compound & symmetry & case & measured & method & remark & E$_{surf}$ [J/m²] \\
\hline
Co1 Nb1 Pb1(1 1 0) & F-43m, no. 216 & 10.6 Å film & - & LDA & doubtful: it includes the strain energy of another functional's geometry & 2.20 \\
caesium magnesium chloride(10-10) & P6$_{3}$/mmc, no. 194 & 18.7 Å film & - & PET-OMat-S (machine-learned potential) & - & 0.08 \\
As1 Nb2 P1(0 1 0) & Imm2, no. 44 & 5.1 Å film & - & PBE & doubtful: it includes the strain energy of another functional's geometry & 2.54 \\
bismuth oxyselenide(1 0 1) & I4/mmm, no. 139 & 11.2 Å film & - & LDA & doubtful: it includes the strain energy of another functional's geometry & 0.61 \\
Hf2 Ni1 Ru1(1 1 0) & P4/mmm, no. 123 & 9.1 Å film & - & PET-OMat-S (machine-learned potential) & - & 1.65 \\
Li2AgPb & F-43m & (110) surface, 9.4 Å film & - & PBE & doubtful: it includes the strain energy of another functional's geometry & 0.56 \\
C2 Si1 Ti1(11-20) & P3m1, no. 156 & 8.1 Å film & - & PET-OMat-S (machine-learned potential) & - & 1.77 \\
α-cristobalite silicon(IV) oxide(0 0 1) & - & 5.3 Å film & SiO2 (phase not stated): mean surface energy 0.2577 J/m² (powder, filler surface in air, sum of dispersion and polar components, gravimetric wetting measurement) & WC & doubtful: it includes the strain energy of another functional's geometry & 1.96 \\
InGaAsSb & R3m & (11-20) surface, 6.4 Å film & - & LDA & - & 0.53 \\
Al1 In1 N6 Sc4(0 1 0) & C2/m, no. 12 & 4.7 Å film & - & PBEsol & - & 3.05 \\
Hf1 Si2 Ti1(1 1 0) & P2$_{1}$/m, no. 11 & 12.0 Å film & - & PW91 & doubtful: it includes the strain energy of another functional's geometry & 2.12 \\
Hf1 N2 Ti1(0 1 0) & Pmmn, no. 59 & 4.4 Å film & - & r2SCAN+rVV10 & doubtful: it includes the strain energy of another functional's geometry & 1.86 \\